Computed values

ωB97M-V/SMD//B3LYP-D4 gives the first transition state in the aqueous oxidation of the Si-Si bond of SiH2(OH)-SiH3 (a cluster model of silicon) by H2O2 with NH3 (3 further explicit waters, etchant at 1 mol/L, its parts already together, multistep oxidation; at this point: Si-O forms and H transfer) a Wiberg bond index of the Si–Si bond to the leaving group of 0.96, an IAO charge on the central Si atom of 0.86 e, an IAO partial charge of the leaving silicon atom of 0.34 e and a Wiberg bond order of the Si–O bond being formed of 0.14.
ωB97M-V/SMD//B3LYP-D4 predicts that the first transition state in the aqueous cleavage of the Si-Si bond of Si(OH)3-Si(SiH3)(GeH3)2 (a cluster model of SiGe) by F⁻ (3 further explicit waters, etchant at 1 mol/L, associative path; at this point: Si-F forms) has a Wiberg bond index of the Si–Si bond to the leaving group of 0.84, an IAO charge on the central Si atom of 1.59 e, an IAO partial charge of the leaving silicon atom of -0.18 e and a Wiberg bond order of the Si–F bond being formed of 0.20.
ωB97M-V/SMD//B3LYP-D4 gives the second transition state in the aqueous oxidation of the Si-Si bond of SiH-Si at a corner of a ten-atom cage cut from silicon and capped with H, as on a (111) face (a cluster model of silicon) by ClO⁻ (3 further explicit waters, etchant at 1 mol/L, multistep oxidation; at this point: Si-O forms, Si-Si breaks and O-Cl breaks) a Wiberg bond index of the Si–Si bond to the leaving group of 0.77, an IAO charge on the central Si atom of 0.00 e, an IAO partial charge of the leaving silicon atom of 0.57 e and a Wiberg bond order of the Si–O bond being formed of 0.12.
ωB97M-V/SMD//B3LYP-D4 predicts that the first intermediate in the aqueous cleavage of the Si-Si bond of Si(OH)F-Si on an edge of a ten-atom cage cut from silicon and capped with H, as on a (100) face (a cluster model of silicon) by HF2⁻ with NH4⁺ (3 further explicit waters, etchant at 1 mol/L, its parts already together, associative path; at this point: adduct) has a Wiberg bond index of the Si–Si bond to the leaving group of 0.89, an IAO charge on the central Si atom of 1.22 e and an IAO partial charge of the leaving silicon atom of -0.03 e.
ωB97M-V/SMD//B3LYP-D4 predicts that the first transition state in the aqueous oxidation of the Si-Si bond of SiH2(SiH3)-SiH3 (a cluster model of silicon) by H2O2 (6 further explicit waters, etchant at 1 mol/L, multistep oxidation; at this point: Si-O forms) has a Wiberg bond index of the Si–Si bond to the leaving group of 0.97, an IAO charge on the central Si atom of 0.17 e and an IAO partial charge of the leaving silicon atom of 0.46 e.
ωB97M-V/SMD//B3LYP-D4 gives Si(OH)3–Si(SiH3)(GeH3)2 in aqueous solution (reactant state, dash marks the bond to be attacked) a Wiberg bond index of the Si–Si bond to the leaving group of 0.88, an IAO charge on the central Si atom of 1.59 e, an IAO partial charge of the leaving silicon atom of -0.20 e, a highest occupied orbital eigenvalue ε_H of -9.524 eV and a lowest unoccupied molecular orbital (LUMO) energy (state may be diffuse) of 0.748 eV.
ωB97M-V/SMD//B3LYP-D4 predicts that the first transition state in the aqueous cleavage of the Si-Si bond of SiH2F-SiH3 (a cluster model of silicon) by water (helped by H3PO4) (3 further explicit waters, etchant at 1 mol/L, associative path; at this point: Si-O forms and H transfer) has a Wiberg bond index of the Si–Si bond to the leaving group of 0.97, an IAO charge on the central Si atom of 0.91 e, an IAO partial charge of the leaving silicon atom of 0.34 e and a Wiberg bond order of the Si–O bond being formed of 0.42.
ωB97M-V/SMD//B3LYP-D4 gives the second transition state in the aqueous cleavage of the Si-Si bond of Si(OH)3-SiF3 (a cluster model of silicon) by F⁻ (3 further explicit waters, etchant at 1 mol/L, associative path; at this point: Si-Si breaks) a Wiberg bond index of the Si–Si bond to the leaving group of 0.37, an IAO charge on the central Si atom of 1.82 e and an IAO partial charge of the leaving silicon atom of 1.16 e.